Computed values

Compound  Space group  System  Method  Remark  Result
amorphous SiO$_{2}$ with 4.1 OH per 100 Å² of surface  -  MoO2Cl2 adsorbed on a full inhibitor layer of pyridine (bound by pyridine → pyridine*; 2.1 per nm²), less one molecule per cell,, supercell area of 1.45 nm²  transition-state theory on rev-vdW-DF2//r2SCAN+rVV10  not checked against measurements; one patch of a glass that a learned potential made; the slab has a lower form; with estimated vibrations  Arrhenius E$_{a}$ for molecular desorption at 400 °C 0.83 eV; common logarithm of k$_{des}$ in s⁻¹ for the molecularly adsorbed species leaving intact at 250 °C 9.3; common logarithm of k$_{des}$ in s⁻¹ for the molecularly adsorbed species leaving intact at 400 °C 11.1; common logarithm of k$_{des}$ in s⁻¹ for the molecularly adsorbed species leaving intact at 550 °C 12.2
B$_{2}$H$_{6}$ adsorbed on hydroxylated wurtzite ZnO(10$\bar{1}$0), with 3.0 terminal OH, 3.0 bridging OH and 3.0 H$_{2}$O per nm²  -  coverage 0.75 per nm², reacted: 1 of its B on 1 O, rearranged, and in the adsorbate 1 B-H bond opened, and in the surface 1 O-H bond opened and 1 O-H bond formed  HSE06-D3//r2SCAN+rVV10  not checked against measurements; other products may be lower  reactive adsorption energy E$_{ads}$ vs. gas-phase adsorbate (more negative = stronger binding) -0.83 eV
SiGe (F-43m) at a substitutional B doping level of 8.7×10²⁰ cm⁻³ (Ge-site dopant fraction x = 3.7%)  -  ordered alloy, periodic dopants in charge state q = 0, undoped lattice parameters from r2SCAN, w/o SOC  LAK on r2SCAN geometries  not checked against measurements  dopant-induced VB edge shift (host-core reference) 0.075 eV; VBM spectral weight 99 %; proportion of the VBM wavefunction residing on B 1.8 %; energy shift of the bottom of the conduction band on doping, with the cores of the host atoms lined up 0.049 eV; remaining spectral weight at the bottom of the conduction band 98 %; B character at the bottom of the conduction band 0.5 %
InGaZnO4  P2/m  Sn on Ga's site next to a vacancy of O, with its cations ordered, on the O site with 2 Ga + 2 Zn neighbours at a mean 1.99 Å, net spin 1 μB at charge +2 and 0 μB at charge +1  r2SCAN + one-dimensional multiphonon theory with HSE06 coupling  one charge is never the lowest (negative U); the pair isn't bound at some charges; other routes probably dominate; such values missed their lab check badly, and real capture can be far faster  direct NMP electron capture cross section, 300 K, charge state +2 2.6e-14 cm²; hole trapping cross-section at 300 K, direct multiphonon mechanism, trap charge +1 before capture 1.3e-22 cm²
non-crystalline Si$_{3}$N$_{4}$ with 4.3 surface NH$_{2}$ and 4.3 surface NH per square nanometer  -  reaction [C8H17O3P]H* + MoCl5 → [C8H17O3P]MoCl4* + HCl at a full inhibitor layer of octylphosphonic acid (bound by OctPO3H2 + NH2* → PC8H18O3* + NH3; 4.3 per nm²), less one molecule per cell,, supercell area 1.16 nm², p$_{gas}$ = 10 Pa  transition-state theory on r2SCAN+rVV10  not checked against measurements; a chelated product may be lower; an unconfirmed saddle; its edge-sharing tetrahedra may be unusually reactive; one patch of a glass that a learned potential made; the reference layer relaxed to a lower form; the separated products may be too high; the slab has a lower form; with estimated vibrations  log10 of the net turnover frequency in s⁻¹ at 250 °C, neglecting competing reactions -5.5; log10 of the net turnover frequency in s⁻¹ at 400 °C, neglecting competing reactions -4.5; log10 of the net turnover frequency in s⁻¹ at 550 °C, neglecting competing reactions -3.8
AlN  P6$_{3}$mc  ordered substitutional alloy with Sc occupying 1/4 of the Al sites, WZ, Al$_{3}$ScN$_{4}$ cell, P3m1, net charge 0, full Sc (0001) planes, pure shear on the (10$\bar{1}$0)[$\bar{1}$2$\bar{1}$0] slip system, other σ$_{ij}$ relaxed  DFT-r2SCAN  on a coarse k-mesh that may miss the band edges  band gap at the r2SCAN peak stress (highest occupied to lowest unoccupied level, zero if the solute adds carriers) 3.52 eV
one Fe atom on a substrate-free 1H-MoSe$_{2}$ single layer with an isolated Se vacancy in the upper atomic plane of Se  -  at its adsorption site for approach from above, sheet supercell of 80 atoms  r2SCAN+rVV10  -  highest occupied molecular orbital (HOMO) energy with respect to the vacuum on the atom's side of the sheet -4.73 eV; ε$_{LUMO}$ relative to E$_{vac}$ on the atom's side -4.33 eV
Li and P co-doped wurtzite GaN (12.5% and 12.5% of cation sites, respectively)  -  zero pressure, one Ga$_{36}$Li$_{6}$P$_{6}$N$_{48}$ SQS  r2SCAN+rVV10  not checked against measurements  piezoelectric coupling coefficient k$_{t}$^2 0.4 %
Mo(110), with half a layer of O in threefold hollows (2×1)  -  surface Mo atom (bonded to O and 10 Mo, and to S of the adsorbate; 1.1 Å below the adsorbate-free surface's top heavy atom) beside reacted MeSH (split into CH3S (on Mo) and H (on Mo)), coverage 0.89 per nm²  r2SCAN on r2SCAN+rVV10 geometries  other products may be lower  Bader effective charge of molybdenum in the ground state 0.54 e; Bader charge on Mo in the core-hole state, including the charge of the hole 0.08 e
amorphous indium gallium zinc oxide with an atomic ratio of In:Ga:Zn = 1:2:1  -  O vacancy (charge +1; the missing O was bonded to 2 Ga and 1 Zn; nearest metals Zn at 1.8 Å, Ga at 1.8 Å, Ga at 2.9 Å, Ga at 3.2 Å and Ga at 3.2 Å)  HSE06 on r2SCAN geometries  not checked against measurements; a learned potential made the glass; this form is never the stable one in HSE06  square root of the second central moment of the full EPR spectrum due to In, Ga and H hyperfine interactions 90.4 mT; second-moment width √M$_{2}$ of the full In, Ga and H ESR hyperfine envelope omitting the nucleus with the largest share of M$_{2}$ 6.9 mT; PR_spin (fraction of cell, ≈170 atoms) 0.029
cubic BAs  F$\bar{4}$3m  $\mathrm{N_{i}}$, -1 charge state, 1 × 10²⁰ defects per cm³, excluding phonon scattering by free carriers  HSE06 (partly with r2SCAN force constants) + T-matrix and Boltzmann transport  the same calculation in r2SCAN missed its lab check on dopants that give free carriers; from a small supercell, whose images affect the defect strongly; rough, as an atom is too loosely held to be harmonic; rough, as it relaxed to another structure than r2SCAN's; that move may be an artifact of one k-point; rough, as its distortion may be an artifact of one k-point  LTC at 300 K with a 20 nm boundary MFP 20.3 W/m-K; LTC at 300 K with a 100 nm boundary MFP 58.2 W/m-K; LTC at 300 K with a 1000 nm boundary MFP 125 W/m-K
the reaction Al(C2H5)Cl* → Al(C2H5)* + Cl* on Al-terminated RuAl(100)  -  -  rev-vdW-DF2  this method missed its lab check  barrier height from the adsorbed reactant to the transition state 0.58 eV
Ge  P63/mmc  Sn on Ge's site at the I3 (T2) stacking fault on (0001), charge 0  HSE06 on r2SCAN geometries (VASP)  not checked against measurements  segregation energy at the site closest to the fault plane (negative = bound) 0.010 eV
the reaction SiClOH* → SiOH* + Cl* on Si-terminated tetragonal MoSi2(112)  -  -  harmonic transition-state theory on RPBE//rev-vdW-DF2  the surface itself rearranges; a lower minimum than the products' lies just after the saddle  log10 of the reverse reaction rate per site in s⁻¹ at unit coverages and 300 °C 7.1
amorphous Ga-Zn-O with Ga:Zn = 1:5  -  O atom (neighbours Ga at 1.85 Å (which has 4 O), Zn at 1.97 Å (4 O), Zn at 2.00 Å (3 O), Zn at 2.41 Å (5 O); 3.09 Å from the defect) at an O vacancy (charge +1; the missing O was bonded to 4 Zn; nearest metals Zn at 1.5 Å, Zn at 2.0 Å, Zn at 2.0 Å, Zn at 2.9 Å and Zn at 3.5 Å)  LAK on r2SCAN geometries  a learned potential made the glass; this form is never the stable one in HSE06  site-projected s spin magnetisation (PAW sphere) 0.002 electrons; p-electron spin moment of the atom within its PAW sphere 0.037 electrons
wurtzite GaN doped with 41.7% Sc on the cation sites  -  film orientation (0001), biaxial strain -3%, one Ga$_{28}$Sc$_{20}$N$_{48}$ SQS, switching path: uniform, via layered hexagonal  DFT-r2SCAN  the same calculation in r2SCAN+rVV10 missed its lab check; real films switch at far lower fields  intrinsic E$_{c}$ from the steepest slope of the path (forward) 37.9 MV/cm; E$_{c}$,int from the path's maximum slope, backward direction 37.3 MV/cm
cubic In$_{2}$O$_{3}$  -  ($\mathrm{V_{In}}$–$\mathrm{Sn_{In}}$) defect complex, charge -2, on the In site with 6 O at 2.18 Å and the In site with 6 O at 2.13 to 2.23 Å, atom: O with 3 In at 2.04 to 2.12 Å, 2.5 Å from the defect  r2SCAN ΔSCF  such values missed their lab check  change in oxygen 1s binding energy from its perfect-crystal value -1.51 eV; initial-state O 1s binding-energy shift with respect to the pristine crystal -1.61 eV; ΔE$_{B}$(O 1s) due to final-state effects (vs. the pristine host) 0.10 eV
alpha-GaN  -  $\mathrm{Au_{Ga}}$, charge -2, atom: N with 3 Ga at 1.87 Å and 1 Au at 2.31 Å, 2.3 Å from the defect  PBEsol ΔSCF on r2SCAN geometries  such values missed their lab check  change in nitrogen 1s binding energy from its perfect-crystal value -1.63 eV
second intermediate in the aqueous cleavage of the Ti-O bond of Ti(OH)3-OSi(OH)3 (a cluster model of a silicate of Ti) by H3PO4  -  3 further explicit waters, etchant at 1 mol/L, a path on which the metal first binds the new group; at this point: with the bond whole and a new group other than water on the metal  ωB97M-V/SMD//B3LYP-D4  -  Ti-O Wiberg bond order (bond to the leaving group) 0.23; IAO partial charge of the central Ti 1.54 e; q$_{IAO}$(leaving O) -0.88 e
gaseous SbH2I⁻  -  doublet, anion of: dihydridoiodoantimony  ωB97X-D3(BJ)  -  harmonic wave number ν̃ of vibration 1 of 6 in order of increasing energy 89 cm^-1; harmonic wave number ν̃ of vibration 2 of 6 in order of increasing energy 248 cm^-1; harmonic wave number ν̃ of vibration 3 of 6 in order of increasing energy 308 cm^-1; harmonic wave number ν̃ of vibration 4 of 6 in order of increasing energy 853 cm^-1; harmonic wave number ν̃ of vibration 5 of 6 in order of increasing energy 1971 cm^-1; harmonic wave number ν̃ of vibration 6 of 6 in order of increasing energy 1974 cm^-1
W native oxide, modeled as a-WO$_{3}$ with 4.1 OH/nm²  -  reaction OH* + AcOH → OAc* + H2O (AcOH = acetic acid), supercell area of 1.46 nm²  r2SCAN+rVV10  this method missed its lab check on barriers; from a constrained structure, not a true saddle; one patch of a glass that a learned potential made  energy barrier with respect to the adsorbed state 1.20 eV; transition-state energy relative to the separated reactants 0.06 eV
the gas-phase dissociative electron attachment e⁻ + CH3C≡CH → CH3CC⁻ + H  -  parent molecule: propyne  CCSD(T)//ωB97X-D3(BJ)  not checked against measurements  0 K thermochemical threshold energy 2.94 eV
Ru(0001), with a full layer of H in fcc hollows  -  C atom (in C4H10AlO; bonded to H, O and 2 C) of reacted AlMe2(OiPr) (split into C4H10AlO (on Ru) and CH4 (with H from the slab, with no bond to the surface)), coverage 0.99 per nm²  RPBE ΔSCF on r2SCAN+rVV10 geometries  its lab check passed, but had no case like this; other products may be lower  binding energy E$_{b}$ of the carbon 1s level with respect to the Fermi energy after calibration to one experimental line 285.94 eV
Sn-doped, O-deficient polar orthorhombic Pca2_1 HfO$_{2}$ with Sn on 6.25% of cation sites and uncompensated vacancies on 1.56% of O sites  -  stress-free, one Hf$_{30}$Sn$_{2}$O$_{63}$ SQS, monodomain, 1 = long axis, 3 = polarization direction with fluorite as the nonpolar reference  DFT-HSE06  not checked against measurements  elastic constant C$_{44}$ 92 GPa; elastic constant C$_{55}$ 78 GPa; elastic constant C$_{66}$ 121 GPa
gas-phase dissociative ionization e⁻ + Hf(CH2Ph)Cl3 → Hf(CH2Ph)Cl2 + Cl⁺ + 2 e⁻  -  -  r2SCAN-D4//ωB97X-D3(BJ)  not checked against measurements  0 K thermochemical threshold energy 18.06 eV
oxygen vacancy in amorphous indium–zinc oxide (In:Zn atomic ratio 5:1)  -  model 7 (174 atoms/cell)  DFT-r2SCAN  a learned potential made the glass; not checked against measurements  mean O-site energy relative to the most stable form identified, over all O sites, +2 charge state, local relaxations only 1.38 eV; width (σ) of the energy distribution over all O sites, q = +2, each only locally relaxed 0.61 eV
SiCl$_{4}$* → SiCl$_{3}$* + Cl* on Cu(111)  -  -  RPBE//rev-vdW-DF2  not checked against measurements  ΔE$_{rxn}$ (species adsorbed separately) -0.15 eV
rutile TiO2 with 2 Al for Ti and 1 O vacancy in 8 formula units  -  lowest arrangement found, (110) film at -2% biaxial strain, space group Cm, the ideal rutile cell's axes a ≤ b  DFT-PBEsol  the same calculation in r2SCAN+rVV10 missed its lab check; r2SCAN+rVV10 missed a lab check of how strain shifts anatase's soft mode; undoped rutile TiO2 comes out much too soft  soft-mode frequency along the a axis 264 cm^-1; ω$_{soft}$ (E ∥ b) 264 cm^-1; soft-mode frequency along the c axis 191 cm^-1; ratio of the soft-mode dielectric strength to the ionic permittivity along a 0.18; b-axis soft-mode contribution normalized to the b-axis ionic dielectric constant 0.18; relative weight of the soft mode in the phonon part of the permittivity (E ∥ c) 0.14
hydrogen interstitial defect in a-Ga-Zn-O, Ga/Zn = 2/1  -  averaged over sites  HISS  a learned potential made the glass; not checked against measurements; leaves out levels buried in the valence band, so may be too shallow; some of its traps are shallow in r2SCAN, and may ionise in a larger cell  filled Kohn-Sham defect level relative to the conduction band minimum (charge -1, as a hydroxyl beside two trapped electrons) -2.29 eV
3C-GaP  -  $\mathrm{Cu_{Ga}}$  DD-RSH-CAM  -  closest copper–phosphorus distance, charge state 0 2.32 Å; copper displacement from the lattice site in the 0 charge state 0.05 Å; closest copper–phosphorus distance, charge state -1 2.33 Å; copper displacement from the lattice site in the -1 charge state 0.01 Å; closest copper–phosphorus distance, charge state -2 2.27 Å; copper displacement from the lattice site in the -2 charge state 0.01 Å
parallel-plate capacitor of wurtzite-type Al$_{0.67}$Sc$_{0.33}$N(0001) with both Au(111) plates grounded  -  film thickness: 8 cation planes, alloy order: zigzag minority-cation chains, electrodes: fcc Au strained to the film, interfaces: abrupt, single domain, plane order: tail to head of P  r2SCAN+rVV10  not checked against measurements; an electrode reconstructed  Fermi-level density of states of cation layer 1 0.012 per eV per cation; Fermi-level density of states of cation layer 2 0.0085 per eV per cation; Fermi-level density of states of cation layer 3 0.00079 per eV per cation; Fermi-level density of states of cation layer 4 0.00024 per eV per cation; Fermi-level density of states of cation layer 5 0.00018 per eV per cation; Fermi-level density of states of cation layer 6 0.00079 per eV per cation
Zn-Nb co-doped h-BN-like GaN (25% Zn, 12.5% Nb of cation sites), constrained to be planar  -  zero pressure, one Ga$_{30}$Zn$_{12}$Nb$_{6}$N$_{48}$ SQS  DFT-PBEsol  not checked against measurements  lattice constant a 3.356 Å; lattice parameter c 4.717 Å